Computed values

Calculations on orthorhombic Hf2ZrTiN4 (Pmmm) with r2SCAN+D3(BJ) yield a calculated bandgap of 0.0 eV.

Calculations on orthorhombic Sr2AgMg (Amm2) with HSEsol yield a calculated bandgap of 0.0 eV.